formula	space group	system	method	γ_surf [J m-2]
ZrGaAlGe	I-4m2	(114) surface	r²SCAN	1.09
Nb3Ge5As(100) slab	C2	-	r2SCAN+rVV10	1.60
Ni7Pd(331) slab	Fm-3m	-	r²SCAN	2.21
As2O5(110) slab	C2/c	-	r2SCAN+rVV10	0.53
CuScTi2N4(01-11) slab	P-3m1	-	r²SCAN	1.66
Sr3GaN3	P21/c	(10-2) surface	r2SCAN+rVV10	1.07
WIr(101) slab	Pmma	-	r²SCAN	3.30
MgPd8Sb2(011) slab	Immm	-	r²SCAN	1.24